First-principles data

1. (01-12)-oriented Mg2IrCu3 surface (space group R-3m): DFT-r2SCAN surface energy σ 1.56 J m⁻²